Computed values

orthorhombic CoGa4Sc [No. 63] by r2SCAN meta-GGA -> shear modulus 47 GPa, Young's modulus 124 GPa